Calculated properties

| Crystal | Space group | Case | Functional | Remark | Result |
|---|---|---|---|---|---|
| VRh₂Pt | Ama2 | neutral Rh monovacancy (next to 2 Pt, 6 Rh and 4 V), supercell size: 32 atoms | r2SCAN meta-GGA | - | density of states within about 0.4 eV of the Fermi level 0.793 states/eV per atom |
| Ir₂AgZn₉ | P4/mmm | - | HSE06 hybrid DFT | - | density of states within about 0.4 eV of the Fermi level 0.232 states/eV per atom |
| LaFeCoB2 | I-4m2 | - | vdW-DF3-opt2 | doubtful: the average over energy may be far from the value at the Fermi level itself, and can even change the other way | density of states within about 0.4 eV of the Fermi level 0.611 states/eV per atom |
| ZrTaCo₄ | F4̄3m | - | AM05 | - | density of states within about 0.4 eV of the Fermi level 1.437 states/eV per atom; spin polarisation near the Fermi level -17.97 %; largest spin moment on one atom 0.479 μB |
| NbWV₂S₈ | Pmm2 | neutral S monovacancy (next to 2 Nb and 1 V), supercell size: 24 atoms | HSE06+D3(BJ) | - | density of states within about 0.4 eV of the Fermi level 0.163 states/eV per atom; spin polarisation near the Fermi level -42.72 %; net spin moment of the cell 3.999 μB; largest spin moment on one atom 1.266 μB |
| La₂Ir₃AgSb₄ | C222 | As on the Sb site (site 3 of 3), 1 out of 12 | DFT (PBEsol) | - | density of states within about 0.4 eV of the Fermi level 0.480 states/eV per atom |
| Pd₂Ni₃GeSi₃ | Amm2 | neutral Ni monovacancy (site 2 of 2), supercell size: 36 atoms | DFT (PBEsol) | - | density of states within about 0.4 eV of the Fermi level 0.368 states/eV per atom |
| TiNb7 | I4/mmm | - | r2SCAN meta-GGA | - | density of states within about 0.4 eV of the Fermi level 1.461 states/eV per atom |
| CaMg₃Zn₈ | Cm | Al on the Mg site (next to 3 Ca, 1 Mg and 12 Zn), 1 out of 9 | r2SCAN meta-GGA | - | density of states within about 0.4 eV of the Fermi level 0.286 states/eV per atom |
| Sr3RhN3 | P63/m | neutral Rh vacancy, 28-atom cell | TM | - | density of states within about 0.4 eV of the Fermi level 0.760 states/eV per atom |
| SrPdAs | P6₃/mmc | Ag on the Pd site, 1 out of 8 | DFT (PBEsol) | doubtful | density of states within about 0.4 eV of the Fermi level 0.596 states/eV per atom |
| Mg₂InGa | P4/mmm | - | DFT (PBEsol) | - | density of states within about 0.4 eV of the Fermi level 0.372 states/eV per atom |
| V₅Sn | Cmmm | - | mBEEF | - | density of states within about 0.4 eV of the Fermi level 0.913 states/eV per atom |
| NbSiC₂ | Pmn2₁ | neutral Nb monovacancy, supercell size: 32 atoms | OFR2 | - | density of states within about 0.4 eV of the Fermi level 0.280 states/eV per atom |
| Y₃Al₄Ge₂ | P31m | Ga on the Ge site, 1 out of 6 | HSE06 hybrid DFT | - | density of states within about 0.4 eV of the Fermi level 0.335 states/eV per atom |
| LiCu₃MnSe₄ | P4̄3m | - | DFT (PBEsol) | - | density of states within about 0.4 eV of the Fermi level 0.431 states/eV per atom; spin polarisation near the Fermi level 84.35 %; largest spin moment on one atom 3.066 μB |